Task: estimate the HSE06+D3(BJ) result for the W_Hf defect near the amorphous HfO₂/1L WS₂ interface (interface 1, depth 2.3 Å into a-HfO₂, 6 oxygen neighbors) (remark: one site in one model; one charge is only metastable; this method missed its lab check).
Answer: trap energy above the valence band of 1L WS₂, +1/0 transition 2.67 eV, adiabatic (+1/0) trap level below the monolayer WS₂ conduction band -0.60 eV, thermodynamic transition level ε(+1/0) relative to the valence band maximum of amorphous HfO₂ 3.94 eV and E_CBM(a-HfO₂) − ε(+1/0) 1.61 eV